Task: estimate the transition-state theory on r2SCAN+rVV10 result for the reaction Mo(CO)6 → Mo(CO)5* + CO on methylated a-SiO$_2$ (SiOCH model) with 2.8 Si-CH$_3$ and 1.4 OH per nm² (1.45 nm² cell, gas at 10 Pa) (remark: this method missed its lab check on sticking probabilities; one patch of a glass that a learned potential made; the slab may have a lower form).
Answer: log10 of net reaction events per site per second at 150 °C, disregarding competing reactions -9.5, log10 of net reaction events per site per second at 250 °C, disregarding competing reactions -7.6, log10 of net reaction events per site per second at 350 °C, disregarding competing reactions -6.2 and log10 of net reaction events per site per second at 450 °C, disregarding competing reactions -5.2

Q: What does transition-state theory on rev-vdW-DF2//r2SCAN+rVV10 give for the reaction N-H* + MoCl5 → N-MoCl4* + HCl on amorphous Si$_3$N$_4$ with 4.3 NH$_2$ and 4.3 NH per 100 Å² of surface (1.16 nm² cell, gas at 10 Pa) (remark: this method missed its lab check on sticking probabilities; includes a surface proton's move; its edge-sharing tetrahedra may be unusually reactive; one patch of a glass that a learned potential made; the adsorbed by-product has given its proton to another atom; the slab has a lower form)?
A: The log10 of net reaction events per site per second at 150 °C, disregarding competing reactions is -4.2, the log10 of net reaction events per site per second at 250 °C, disregarding competing reactions is -1.0, the log10 of net reaction events per site per second at 350 °C, disregarding competing reactions is 1.2 and the log10 of net reaction events per site per second at 450 °C, disregarding competing reactions is 2.6.

Task: estimate the transition-state theory on ωB97M-V//r2SCAN+rVV10 result for the reaction C8H17S* + H* → OctSH at a full inhibitor layer of 1-octanethiol (bound by OctSH + OH* → C8H17S* + H2O; 4.5 per nm²) on amorphous Al$_2$O$_3$ surface with an OH density of 7.2 nm⁻² (1.11 nm² cell) (remark: r2SCAN+rVV10 missed its lab check on layers' densities and losses; one patch of a glass that a learned potential made; the loss may only thin the layer; the saddle may be that of another motion; the slab has a lower form).
Answer: log10 of net reaction events per site per second at 150 °C, disregarding competing reactions -1.2, log10 of net reaction events per site per second at 250 °C, disregarding competing reactions 2.6, log10 of net reaction events per site per second at 350 °C, disregarding competing reactions 4.5 and log10 of net reaction events per site per second at 450 °C, disregarding competing reactions 5.8

Task: estimate the transition-state theory on r2SCAN+rVV10 result for the reaction Hf(MeCp)2Me(OMe) → Hf(MeCp)2(OMe)* + Me* (Hf(MeCp)2Me(OMe) = methoxo(methyl)bis(methylcyclopentadienyl)hafnium) at a full inhibitor layer of 3-hexyne (bound by hexyne → C6H9* + ½ H2; 3.2 per nm²) on bare ruthenium(0001) (1.57 nm² cell, gas at 10 Pa) (remark: not checked against measurements; a product has no bond to the surface, and might desorb; an unconfirmed saddle; the product can fall back, so it assumes a further step that takes 1 s; with estimated vibrations).
Answer: log10 of net reaction events per site per second at 150 °C, disregarding competing reactions -24.3, log10 of net reaction events per site per second at 250 °C, disregarding competing reactions -20.5 and log10 of net reaction events per site per second at 350 °C, disregarding competing reactions -18.7

Task: estimate the transition-state theory on HSE06-D3(BJ)//r2SCAN+rVV10 result for the reaction O-H* + Hf(OtBu)4 → O-Hf(OtBu)3* + tBuOH (Hf(OtBu)4 = tetrakis(tert-butoxo)hafnium) at a full inhibitor layer of butanethiol (bound by BuSH + OH* → C4H9S* + H2O; 3.3 per nm²), less one molecule per cell, on amorphous HfO$_2$ surface with an OH density of 6.7 nm⁻² (1.19 nm² cell, gas at 10 Pa) (remark: not checked against measurements; an unconfirmed saddle; crowded by its periodic images; one patch of a glass that a learned potential made; the separated products may be too high; with estimated vibrations).
Answer: log10 of net reaction events per site per second at 150 °C, disregarding competing reactions 1.3, log10 of net reaction events per site per second at 250 °C, disregarding competing reactions -0.2 and log10 of net reaction events per site per second at 350 °C, disregarding competing reactions -1.2

Q: What does transition-state theory on r2SCAN+rVV10 give for the reaction Ru(tmm)(CO)3 → C7H5O3Ru* + H* (by C-H scission; Ru(tmm)(CO)3 = tricarbonyl(trimethylenemethane)ruthenium) at a full inhibitor layer of ethanol (bound by EtOH → C2H5O* + ½ H2; 6.7 per nm²) on bare W(110) (1.48 nm² cell, gas at 10 Pa) (remark: not checked against measurements; from a constrained structure, not a true saddle; the inhibitors move aside, over an unknown barrier; the top may be a constrained point on the way into the layer; with estimated vibrations)?
A: The log10 of net reaction events per site per second at 150 °C, disregarding competing reactions is -41.6, the log10 of net reaction events per site per second at 250 °C, disregarding competing reactions is -34.4 and the log10 of net reaction events per site per second at 350 °C, disregarding competing reactions is -29.5.